DFT results

When CdPbO2 in P21/m (on the lattice of CdSnO2) is calculated with HSE06@PBE, the calculated min. direct gap is 2.079 eV.

We ran r2SCAN meta-GGA on intermetallic NaGa₄ in I4/mmm, No. 139 (remark: without LO-TO splitting) and found that its highest optical phonon frequency at Γ is 255 cm^-1.

When InGaSbAs in P3m1, No. 156 is calculated with GGA-PBEsol, the calculated VBM–CBM gap is 0.00 eV.

We ran GGA-PBE on scandium gallium aluminum oxide (ScGaAl₂O₆) in R3, No. 146 (under biaxial strain of +4.5% in the (0001) plane) and found that its lattice parameter along the a axis is 5.226 Å, its unit-cell edge length c is 13.30 Å, its crystal density is 4.192 g/cm^3, its mean nearest-neighbour (NN) spacing is 1.974 Å, its shortest bond length from Ga to its first coordination sphere is 1.992 Å and its distance from gallium to the furthest atom in its first coordination sphere is 2.196 Å.

We ran GGA-PBE on silver copper oxide (AgCuO) in Cmme, No. 67 (+3.6% strain along [001], no Poisson relaxation) and found that its mean nearest-neighbour (NN) spacing is 1.953 Å, its shortest bond length from Cu to its first coordination sphere is 1.839 Å and its distance from copper to the furthest atom in its first coordination sphere is 1.839 Å.

We ran PET-MAD-S 1.6 (machine-learned potential) on Heusler LuCu₂In and found that its lowest zone-centre optic mode frequency (negative when imaginary) is 120.5 cm^-1.

We ran MACE-MPA-0 (machine-learned potential) on intermetallic IrAgCuAl₉ in P4mm, No. 99 (under biaxial strain of +1.5% in the (001) plane) and found that its energy difference ΔE with respect to the unstrained lattice is 2.911 meV/atom and its avg. in-plane stress (+ = tension) is 1.978 GPa.

When ZnGeN₂ in P2₁/c, No. 14 (under biaxial strain of +0.75% in the (001) plane) is calculated with GGA-PBEsol, the energy difference ΔE with respect to the unstrained lattice is 0.950 meV/atom and the avg. in-plane stress (+ = tension) is 2.073 GPa.

We ran GGA-PBEsol on cesium selenide (Cs₂Se₃) in Cmc2₁, No. 36 (using the Cs₂Te₃ cell parameters) and found that its electron band mass is 0.59 m₀.

When PbSi₃C₂Ge₂ in P3m1, No. 156 is calculated with r²SCAN+rVV10, the density of states within about 0.4 eV of the Fermi energy is 0.235 states/eV per atom.

When GeSi3O8 in C2 (-1.2% uniaxial strain along [010]) is calculated with AM05, the energy difference ΔE with respect to the unstrained lattice is 0.299 meV/atom and the uniaxial normal stress (compression negative) is -0.561 GPa.

We ran GGA-PBEsol on intermetallic Hf₂Au in I4/mmm, No. 139 (under biaxial strain of +1.5% in the (001) plane) and found that its density of states within about 0.2 eV of the Fermi energy is 0.396 states/eV per atom, its ⟨vF⟩ is 4.506 10⁵ m/s, its energy difference ΔE with respect to the unstrained lattice is 4.003 meV/atom and its avg. in-plane stress (+ = tension) is 2.156 GPa.